Calculations on the elementary step SiI₂CH₃* + * → SiICH₃* + I* on NbSi₂(101̄2) with Si termination with harmonic transition-state theory on rev-vdW-DF2 (remark: this method missed its lab check on barriers) yield a log10 of the forward rate constant in s⁻¹ (200 °C) of 11.6, a log10 of the forward rate constant in s⁻¹ (300 °C) of 11.8, a log10 of the forward rate constant in s⁻¹ (400 °C) of 11.9 and a log10 of the backward rate constant in s⁻¹ (300 °C, per site at unit coverages) of 6.9.
Calculations on the aqueous cleavage of the Ti-N bond of Ti(NH2)3-NHTi(NH2)3 (a cluster model of a nitrogen-rich nitride of Ti) by H3PO4 (plus 3 explicit H2O, etchant conc. 1 M, route beginning with attachment of the incoming group to the metal) with ωB97M-V/C-PCM//B3LYP-D4 (remark: this method missed its lab check; no saddle was found, so a constrained structure stands in for it; includes the metal's uptake of water; the metal may hold too few waters; forms with a further bridge, which can be much lower, were left out) yield a Gibbs energy of the second transition state relative to the separated reactants (Ti-N breaks, 25 °C) of -369.6 kJ/mol.
With r²SCAN+rVV10 with HSE06 band edges, we obtain for lithium on the tungsten site (Li_W) in 2H-Se₂W (dopant-favourable growth limit, (Δμ_Li, Δμ_W) = (-2.13, -1.83) eV with respect to the elements) (remark: a lower state may be missing; not checked against measurements) a formation energy with Fermi level at valence band top (charge 0) of 3.31 eV, a formation energy with Fermi level at valence band top (charge -1) of 3.82 eV and a formation energy with Fermi level in mid gap of 3.07 eV.
Calculations on acetylacetone (enol) adsorbed on Si(100)-(2×1):H with one H per dimer atom (surface cell area 1.18 nm²) with r²SCAN+rVV10 (remark: not checked against measurements) yield a molecular adsorption energy (negative if bound) of -0.38 eV.
Calculations on migration of the germanium interstitial in MgO (path: the lowest for long-range travel within one plane, charge 0) with DFT-r2SCAN (remark: not checked against measurements) yield a lowest principal value of the saddle's elastic dipole less the ground state's orientation average (positive if it expands the crystal) of -14.6 eV, a middle principal value of the saddle's elastic dipole less the ground state's orientation average (positive if it expands the crystal) of 3.2 eV and a highest principal value of the saddle's elastic dipole less the ground state's orientation average (positive if it expands the crystal) of 16.1 eV.
With optB88-vdW//rev-vdW-DF2, we obtain for RhCl(PF₃)₂ adsorbed on the Rh(111) surface precovered with 12.7 × 10^14 H atoms/cm² (supercell area of 1.57 nm²) (remark: the same calculation in rev-vdW-DF2 missed its lab check on clean surfaces) an adsorption energy (negative if bound) of -3.04 eV.
Calculations on interstitial Li at the coherent twin boundary on (111) in ZnSe in F-43m (a rotation twin, charge +1) with DFT-r2SCAN yield a Bader charge of Li (on the lowest site in the fault) of 0.87 e, a distance from Li to its nearest atom (on the lowest site in the fault) of 2.471 Å, a Bader charge of Li (far from the fault) of 0.87 e and a distance from Li to its nearest atom (far from the fault) of 2.472 Å.
With DFT-PBEsol, we obtain for the Sc-rich antiphase boundary on (1 0 1) with displacement vector 1/2[1 -1 0] in L12 Al3Sc (remark: not checked against measurements) an antiphase boundary energy (at the chemical potential of elemental Al) of 0.859 J/m².